Task: estimate the RPBE//rev-vdW-DF2 result for the reaction Mo(N(CH3)2)2(NH2)* → Mo(N(CH3)2)2(NH)* + H* on Mo/N-terminated β-Mo2N(001) (remark: this method puts whole depositions too far uphill).
Answer: reaction energy for separately adsorbed reactants and products 0.41 eV

Q: What does r²SCAN+rVV10 give for the previously adsorbate-free (100) face of MgO loaded with 8.5 HF per square nanometer (1.41 nm² supercell) (remark: a rebuilt layer, which a real surface needn't reach; from a provisional projection)?
A: The average ICOHP of the H-O bonds for added H coordinated to 1 O is -9.29 eV and the mean H-O bond order (ICOBI) for added H bonded to 1 O is 0.78.

Q: What does LDA on PBEsol geometries give for randomly distributed Ru vacancies in Ru2Al3 (space group I4/mmm) (Ru-site fraction 8%, overall site fraction 3.0/100)?
A: The electronic density of states at the Fermi energy, N(EF) is 0.31 states/(eV atom).

Task: estimate the HSE06 result for Y2ReC2 (space group Pnma) (structure optimized with r2SCAN, axes chosen so that c > a > b).
Answer: average Fermi velocity 4.63 ×10⁵ m/s

Task: estimate the PBEsol on HSE06 geometries result for Cl replacing C in 4H-SiC (4H polytype, charge +2, spin 1/2, on the hexagonal site of C, about Cs symmetry, nucleus: Cl with 4 Si at 2.26 to 2.50 Å, part of the defect, 2.5 Å from the atom with the most spin) (remark: the isotropic part lacks core polarization; in a test radical the isotropic part was over 25% off the all-electron value).
Answer: ³⁵Cl isotropic hyperfine coupling constant 79.3 MHz and axial part b of the chlorine-35 hyperfine interaction (where A∥ = a + 2b) 1.75 MHz

Task: estimate the transition-state theory on HSE06-D3(BJ)//r²SCAN+rVV10 result for the reaction O-H* + HfI4 → O-HfI3* + HI at a full inhibitor layer of bis(dimethylamino)dimethylsilane (bound by SiMe2(NMe2)2 + H* → SiC4H12N* + C2H7N; 2.1 per nm²), less one molecule per cell, on non-crystalline SiO2 with 4.1 surface OH groups per square nanometer (in-plane cell area 1.45 nm², pressure of the gas 10 Pa) (remark: not checked against measurements; an unconfirmed saddle; one patch of a glass that a learned potential made; the reference layer relaxed to a lower form; the slab has a lower form; with estimated vibrations).
Answer: Arrhenius activation energy of the reaction from the adsorbed state at 250 °C 0.65 eV, log10 of the forward rate constant from the adsorbed state (s⁻¹) at 250 °C 6.9, log10 of the rate constant of the reverse reaction in s⁻¹ at 250 °C 10.1 and log10 γ (γ = reaction probability per collision) at 250 °C -0.5

Q: What does PBE0-D3(BJ)/SMD//B3LYP-D4 give for the aqueous cleavage of the Y-O bond of Y(OH)F(H2O)-OY(OH)2(H2O) (a cluster model of Y2O3) by OH⁻ (3 further explicit waters, etchant at 1 mol/L, hydrolysis) (remark: this method missed its lab check; the metal has fewer neighbors than in many solids, so may react far more easily than its film; the metal may hold too few waters; ωB97M-V's barriers on metals are below measured ones; forms with a further bridge, which can be much lower, were left out)?
A: The Gibbs free energy of activation ΔG‡ at 25 °C for the greatest climb from the reactants or any previously reached minimum is 31.7 kJ mol⁻¹ and the log10 of the pseudo-first-order Eyring rate constant per bond in s⁻¹ at 25 °C and 1 mol/L etchant is 7.2.

Task: estimate the r²SCAN-D4//ωB97X-D3(BJ) result for gaseous TiClBr2⁻ (triplet, anion of: dibromochlorotitanium) (remark: the singlet is spin-contaminated, so the true gap is probably about twice this).
Answer: S–T gap E_singlet − E_triplet (without ZPVE) 0.28 eV

Q: What does DD-RSH-CAM give for Re on W's site in 2H-WSe2 (space group P63/mmc) (remark: spin-orbit coupling matters here, and is left out; less sure for a partly filled d or f shell; a charge may not be stable)?
A: The transition level ε(0/1-) measured from the VBM is 1.44 eV and the transition level ε(0/1-) measured down from the CBM is 0.07 eV.

Task: estimate the rev-vdW-DF2 result for the in-plane V_S–V_S complex in freestanding single-layer 2H-WS2 (remark: not checked against measurements).
Answer: q = 0 formation energy w.r.t. α-S 5.89 eV, zero-charge formation energy in W-rich growth conditions 3.40 eV and zero-charge formation energy in S-rich growth conditions 5.89 eV

Q: What does r2SCAN give for Cu_i in amorphous HfAl2O5 (for q = -1, averaged over cells with only the lowest-energy site of each counted) (remark: this method missed its lab check; a learned potential made the glass)?
A: The minimum interatomic distance to Cu is 2.09 Å.

Q: What does PBE0-D3(BJ)/SMD//B3LYP-D4 give for the aqueous oxidation of the Si-Sn bond of SiF3-SnH3 (a cluster model of SiGeSn) by H2O2 (3 further explicit waters, etchant at 1 mol/L, multistep oxidation) (remark: this method missed its lab check)?
A: The Gibbs free energy of activation ΔG‡ at 25 °C for the greatest climb from the reactants or any previously reached minimum is 68.5 kJ mol⁻¹ and the log10 of the pseudo-first-order Eyring rate constant per bond in s⁻¹ at 25 °C and 1 mol/L etchant is 0.8.

Q: What does LC-ωPBE + transition-state theory with a kT/h prefactor give for a dangling bond on a Ge atom bound to three Si atoms in the vicinity of the unstrained Si0.75Ge0.25(001)–SiO2 interface (0.5 Å into the Si0.75Ge0.25 from interface 2, total charge 0, reaction: Ge• + H2 → Ge-H + H) (remark: one path at one site in one model; the released atom ends up bonded, not free; the same calculation in HSE06 missed its lab check)?
A: The log10 of the ZPE-corrected reverse rate constant in s⁻¹ at 125 °C is -3.3 and the log10 of the ZPE-corrected reverse rate constant in s⁻¹ at 400 °C is 3.6.

Q: What does HSE06 give for Ga replacing Ta in ferroelectric LiTaO3 (space group R3c) (chemical potentials referenced to the elemental phases) (remark: a hybrid suits this metal reservoir poorly; not checked against measurements)?
A: The midgap formation energy is 5.86 eV, the favoured charge state with the Fermi energy at the middle of the band gap is -2 e, the formation energy at the VBM for charge state +3 is 3.82 eV and the formation energy at the VBM for charge state -2 is 11.34 eV.

Task: estimate the LAK on r²SCAN geometries result for an O atom (bonded to 4 In; 3.83 Å from the defect) at an O vacancy holding two H (charge +2; as one H on metal and a hydroxyl; the missing O was bonded to 4 In; nearest metals In at 2.1 Å, In at 2.5 Å, In at 2.8 Å, In at 2.9 Å and In at 3.5 Å) in am-In2O3 (remark: such values missed their lab check; a learned potential made the glass).
Answer: nuclear quadrupole coupling constant C_Q of ¹⁷O -1.53 MHz

Q: What does r²SCAN+rVV10 give for In/Nb co-substituted Pca2₁ ZrO2 (In on 3.12% of cation sites, Nb on 3.12% of cation sites) (zero pressure, one Zr30InNbO64 SQS)?
A: The average Born effective charge of In is 3.74 e, the average Born effective charge of Zr is 5.38 e, the average Born effective charge of Nb is 6.27 e and the average Born effective charge of O is -2.68 e.